Computed values

scalar-relativistic r2SCAN run on isolated neutral Tc–Os atom pair, lowest-energy state found, separate α and β spatial orbitals finished: total spin squared ⟨S²⟩ at an interatomic distance of 1.4 Å = 3.76, total spin squared ⟨S²⟩ at an interatomic distance of 1.5 Å = 3.77, total spin squared ⟨S²⟩ at an interatomic distance of 1.6 Å = 3.77, total spin squared ⟨S²⟩ at an interatomic distance of 1.8 Å = 3.78, total spin squared ⟨S²⟩ at an interatomic distance of 2 Å = 3.80
ωB97M-V/SMD//B3LYP-D4 with 12 explicit outer waters run on formation of the [Si(C6H4O2)(OH)3]⁻ anion by H⁺ release from aqueous [Si(C6H5O2)(OH)3], ligand, in any protonation state: catecholate (remark: this method missed its lab check; the method's mean absolute error on like measurements is 1.6 log units) finished: acid dissociation constant (pKa) at 25 °C = 4.3, standard Gibbs energy of reaction (Δ_rG°) at 25 °C = 24.3 kJ mol⁻¹
PBEsol ΔSCF on r2SCAN+rVV10 geometries run on Ru(0001), with a quarter layer of O in hcp hollows (2×2), Al atom (bonded to 2 C and Cl, and to O of the surface) of intact adsorbed AlMe2Cl, coverage 0.99 per nm² (remark: its lab check passed, but had no case like this; its calibration, in a metal, may not carry over) finished: BE(Al 2p3/2) relative to the Fermi edge with single-line experimental calibration = 72.76 eV
r2SCAN on r2SCAN+rVV10 geometries run on bare Ir(111), Ge atom (in Cl3Ge; bonded to 3 Cl, and to Ir of the surface) of reacted GeCl4 (split into Cl3Ge (on Ir) and Cl (on Ir)), coverage 0.98 per nm² (remark: other products may be lower) finished: Q_Bader of Ge (ground state) = 1.35 e, final-state Bader charge of Ge, including the core-hole charge = 1.25 e, number of electrons gained by the adsorbate on core-hole formation from Bader analysis, which overestimates the charge transfer = 0.91
one-shot HSE06 on r2SCAN+rVV10 orbitals and geometries run on slab model of the tetragonal HfO2 (110) surface (P42/nmc, free-standing, 6 cation layers), each surface loses 1 O per 26 Å² cell and gains 2 F per O lost, hkl referred to a 3.6 × 3.6 × 5.2 Å cell (remark: not checked against measurements; it may have no barrier to the lower form; only metastable; the k-mesh can miss a band edge) finished: electron affinity χ referenced to the bulk CBM on the side with the higher vacuum level = 3.07 eV, electron affinity measured from the bulk E_C to the lower of the two surface vacuum levels = 2.94 eV
HSE06-D3//r2SCAN+rVV10 run on Zn(iPr)2 adsorbed on α-cristobalite SiO2(101) with 4.9 single silanols per nm², not dissociated, surface concentration 0.61E14 cm-2 (remark: the same calculation in r2SCAN+rVV10 missed its lab check) finished: binding energy to the surface (negative if bound) = -0.78 eV
r2SCAN with semicore states run on In-Ga-Zn oxide (amorphous, 3:1:2 metal atomic ratio), O atom (bonded to 2 In, 1 Ga and 1 Zn at 1.97 to 2.25 Å), non-defective cell, melt-quench realization 5 (remark: such values missed their lab check; a learned potential made the glass) finished: ¹⁷O quadrupolar coupling constant C_Q = 2.20 MHz
optB88-vdW//rev-vdW-DF2 run on c-CCCH2CHCHCHCHCH/Cu(111) (remark: the same calculation in rev-vdW-DF2 missed its lab check) finished: reaction energy of formation from gaseous CH4 and gaseous H2 = 10.17 eV
B3LYP-D4/C-PCM run on the aqueous cleavage of the Si-N bond of Si(CH3)3-NHSiH3 (a cluster model of SiCN) by water (helped by H3PO4), 3 further explicit waters, etchant at 1 mol/L, direct path with no adduct (remark: this method missed its lab check; ωB97M-V's Si-N barriers are far below those from measured etch rates) finished: free energy difference at 25 °C between the two points that fix the ωB97M-V barrier (upper minus lower) = 55.6 kJ mol⁻¹
r2SCAN + T-matrix and Boltzmann transport run on IGZO (R3m, No. 160), Zn-site Ge (Ge_Zn), ordered host, 1×10²⁰ defects per cm³ in charge state +2, excluding free-carrier scattering (remark: this method missed its lab check on dopants that give free carriers; the defect's scattering is probably a little low; the real, disordered material conducts heat much less well) finished: 300 K lattice thermal conductivity k_⊥c = 23.0 W/(m K), κ_ph(300 K) along c = 16.8 W/(m K)
optB88-vdW//rev-vdW-DF2 run on reaction Mo(N(CH3)2)* + O* → Mo(CH3NCH2)* + OH* on Mo(111) (remark: the same calculation in rev-vdW-DF2 missed its lab check) finished: barrier height from the separately adsorbed reactants = 1.12 eV
CCSD(T)//ωB97X-D3(BJ) run on gas-phase dissociative ionization e⁻ + Ga(OMe)2 → Ga(OMe) + OCH3⁺ (rearranged) + 2 e⁻ (remark: not checked against measurements) finished: thermodynamic threshold energy at 0 K = 8.70 eV